First-principles data

| Formula | Space group | Method | Result |
|---|---|---|---|
| Cs3Ca2PuO6 | C2/m | DFT (r2SCAN) | DOS effective mass m_d* of the conduction band 6.5 m_e; N_C (300 K) 4.2e+20 cm⁻³; energy separation to the next conduction band of the same spin 0.53 eV; absolute energy difference between the majority- and minority-spin conduction band edges 1.01 eV; effective mass (holes) 8.3 m_e; density-of-states mass m_d* for holes 5.7 m_e |
| full-Heusler Fe2TiGe | Fm-3m | DFT (r2SCAN) | DOS effective mass m_d* of the conduction band 9.2 m_e; N_C (300 K) 7e+20 cm⁻³; splitting between the lowest and second-lowest conduction bands 0.00 eV; effective mass (holes) 0.50 m_e; density-of-states mass m_d* for holes 0.96 m_e; valence-band effective DOS at 300 K 2.4e+19 cm⁻³ |
| Cs2NaCoH6 | P-3m1 | DFT (r2SCAN) | DOS effective mass m_d* of the conduction band 2.3 m_e; N_C (300 K) 8.7e+19 cm⁻³; splitting between the lowest and second-lowest conduction bands 0.61 eV; effective mass (holes) 50 m_e; density-of-states mass m_d* for holes 44 m_e; valence-band effective DOS at 300 K 7.4e+21 cm⁻³ |
| Ba2Ti3Ta4O18 | P21/c | DFT (r2SCAN) | DOS effective mass m_d* of the conduction band 1.7 m_e; N_C (300 K) 5.8e+19 cm⁻³; splitting between the lowest and second-lowest conduction bands 0.08 eV; effective mass (holes) 11 m_e; density-of-states mass m_d* for holes 11 m_e; valence-band effective DOS at 300 K 9.7e+20 cm⁻³ |
| C30H26N12S2 | P-1 | r²SCAN+rVV10 | DOS effective mass m_d* of the conduction band 15 m_e; N_C (300 K) 1.4e+21 cm⁻³; splitting between the lowest and second-lowest conduction bands 0.07 eV; effective mass (holes) 7.7 m_e; density-of-states mass m_d* for holes 6.7 m_e; valence-band effective DOS at 300 K 4.3e+20 cm⁻³ |
| Ce2Rb3ScSe6 | C2/m | r²SCAN+rVV10 | DOS effective mass m_d* of the conduction band 1.8 m_e; N_C (300 K) 5.9e+19 cm⁻³; energy separation to the next conduction band of the same spin 0.09 eV; density-of-states mass m_d* for holes 32 m_e; valence-band effective DOS at 300 K 4.6e+21 cm⁻³; VB1–VB2 splitting in the spin channel of the VBM 1.47 eV |
| F6FeTl2Zn | Immm | r²SCAN+U | DOS effective mass m_d* of the conduction band 0.56 m_e; N_C (300 K) 1e+19 cm⁻³; energy separation to the next conduction band of the same spin 0.20 eV; density-of-states mass m_d* for holes 22 m_e; valence-band effective DOS at 300 K 2.6e+21 cm⁻³; VB1–VB2 splitting in the spin channel of the VBM 1.42 eV |
| rock-salt MnO | Fm-3m | r²SCAN+U | DOS effective mass m_d* of the conduction band 0.31 m_e; N_C (300 K) 4.4e+18 cm⁻³; energy separation to the next conduction band of the same spin 2.41 eV; effective mass (holes) 1.2 m_e; density-of-states mass m_d* for holes 2.5 m_e; valence-band effective DOS at 300 K 9.6e+19 cm⁻³ |
| AsCuKRb | P21/m | r²SCAN+rVV10 | DOS effective mass m_d* of the conduction band 0.49 m_e; N_C (300 K) 8.6e+18 cm⁻³; splitting between the lowest and second-lowest conduction bands 0.23 eV; effective mass (holes) 4.4 m_e; density-of-states mass m_d* for holes 5.7 m_e; valence-band effective DOS at 300 K 3.4e+20 cm⁻³ |
| F4LiO2Tc | P-421m | r²SCAN+rVV10 | DOS effective mass m_d* of the conduction band 21 m_e; N_C (300 K) 2.4e+21 cm⁻³; splitting between the lowest and second-lowest conduction bands 0.00 eV; effective mass (holes) 41 m_e; density-of-states mass m_d* for holes 35 m_e; valence-band effective DOS at 300 K 5.1e+21 cm⁻³ |
| AuCeKS3 | Cmcm | r²SCAN+rVV10 | DOS effective mass m_d* of the conduction band 31 m_e; N_C (300 K) 4.4e+21 cm⁻³; splitting between the lowest and second-lowest conduction bands 0.00 eV; effective mass (holes) 1.8 m_e; density-of-states mass m_d* for holes 3.6 m_e; valence-band effective DOS at 300 K 1.7e+20 cm⁻³ |
| C8H8N4O2 | P-1 | r²SCAN+rVV10 | DOS effective mass m_d* of the conduction band 7.2 m_e; N_C (300 K) 4.8e+20 cm⁻³; splitting between the lowest and second-lowest conduction bands 0.36 eV; effective mass (holes) 3.7 m_e; density-of-states mass m_d* for holes 5.4 m_e; valence-band effective DOS at 300 K 3.1e+20 cm⁻³ |
| Mg9Si5 | R32 | DFT (r2SCAN) | DOS effective mass m_d* of the conduction band 1.2 m_e; N_C (300 K) 3.3e+19 cm⁻³; splitting between the lowest and second-lowest conduction bands 0.20 eV; effective mass (holes) 0.33 m_e; density-of-states mass m_d* for holes 0.66 m_e; valence-band effective DOS at 300 K 1.4e+19 cm⁻³ |
| Cs2I6U | Fm-3m | r²SCAN+U | DOS effective mass m_d* of the conduction band 18 m_e; N_C (300 K) 2e+21 cm⁻³; energy separation to the next conduction band of the same spin 0.27 eV; effective mass (holes) 5.7 m_e; density-of-states mass m_d* for holes 7.7 m_e; valence-band effective DOS at 300 K 5.3e+20 cm⁻³ |
| In3Na3S8Sn | R-3m | DFT (r2SCAN) | DOS effective mass m_d* of the conduction band 0.50 m_e; N_C (300 K) 9e+18 cm⁻³; splitting between the lowest and second-lowest conduction bands 0.37 eV; effective mass (holes) 0.95 m_e; density-of-states mass m_d* for holes 6.4 m_e; valence-band effective DOS at 300 K 4.1e+20 cm⁻³ |
| AcGaO3 | Pm-3m | DFT (r2SCAN) | DOS effective mass m_d* of the conduction band 0.28 m_e; N_C (300 K) 3.7e+18 cm⁻³; splitting between the lowest and second-lowest conduction bands 0.65 eV; effective mass (holes) 1.3 m_e; density-of-states mass m_d* for holes 13 m_e; valence-band effective DOS at 300 K 1.2e+21 cm⁻³ |